When P6/mmm NbAu2(11-20) on Pm-3m Ti3InN(100) is calculated with r²SCAN+rVV10, the interfacial work of separation is 3.58 J m-2, the shortest interatomic distance across the interface is 2.14 Å and the contact potential difference (CPD) is 1.31 eV.
When interstitially incorporated Cl at the boundary between C49-TiSi2(131) and the Si(111) substrate (1.3·10¹⁴ at./cm²) is calculated with DFT (r2SCAN) (remark: another sort of site lies lower; a lone dopant may differ; an idealized interface; this method failed its lab check), the electron injection barrier at the contact is 0.31 eV and the p-type Schottky barrier height is 0.47 eV.